Calculated properties

InGaBi2S2 (Cm) was studied in BEEF-vdW, where its alloy formation enthalpy from the C2/m parent compounds InBiS and GaBiS equals 4.703 meV/atom.